Computed values

LaY3Sc4Pt8 [I4/mmm]
functional: r2SCAN meta-GGA
remark: doubtful
energy of mixing from YScPt2 and LaScPt2 in the P4/mmm structure: 6.534 meV/atom